When OsTe2 [Pnnm] is calculated with HSE06 hybrid DFT, the calculated E_g is 1.12 eV.

We ran r2SCAN meta-GGA on Li2YScGe2 [P-4m2] and found that its calculated E_g is 0.75 eV.

When scheelite-type KReO4 is calculated with HSE06 hybrid DFT, the calculated E_g is 5.62 eV.

We ran HSE06 hybrid DFT on CsMgF3 [R-3m] and found that its calculated E_g is 9.00 eV.

We ran r2SCAN+rVV10 on SbAsTe2Se [R3m] and found that its calculated E_g is 0.57 eV.

When Ba4YBi2TaO12 [P2/m] is calculated with r2SCAN meta-GGA, the calculated E_g is 0.28 eV.

We ran r2SCAN+U on MgMnO3 [Pnma] and found that its calculated E_g is 1.52 eV.

When hexagonal Nd(OH)3 is calculated with HSE06 hybrid DFT (remark: 4f levels left out), the calculated E_g is 5.43 eV.

When Sn3WO6 [P2_1/m] is calculated with r2SCAN meta-GGA, the calculated E_g is 2.66 eV.

When MgZn5As4 [I41cd] is calculated with r2SCAN+rVV10, the calculated E_g is 0.84 eV.

When Cs4Zn6Ga4SnBi12 [I-43m] is calculated with HSE06 hybrid DFT, the calculated E_g is 0.62 eV.

We ran HSE06 hybrid DFT on BiCuTe2 [P-3m1] and found that its calculated E_g is 0.00 eV.

We ran HSE06 hybrid DFT on CsIn3S5 [P2_1/c] and found that its calculated E_g is 3.04 eV.

We ran HSE06 hybrid DFT on La3TaO7 [Pnma] and found that its calculated E_g is 5.11 eV. In the lab, La3TaO7 (orthorhombic weberite, Cmcm) shows a band gap of 4.6 eV.

We ran HSE06 hybrid DFT on braggite (PdPt3S4) and found that its calculated E_g is 0.89 eV.

We ran r2SCAN meta-GGA on TiTaO3N [P2_12_12_1] and found that its calculated E_g is 2.43 eV.